Computed values

| compound | space group | theory | result |
|---|---|---|---|
| Li2Be4SiP2 | I4/mmm | HSE | calculated electronic band gap 0.8 eV |
| barium iron indium oxide (BaFeInO₄) | Pc, #7 | r2SCAN+U | ΔE_f -2.2 eV per atom |
| lithium zinc gallium nitride (LiZnGaN₂) | P6₃mc, #186 | r²SCAN | atomic volume 11 A^3/atom |
| Y₄N₂SeS₂ | C2/m, #12 | HSE | calculated minimum direct band gap 2.35 eV |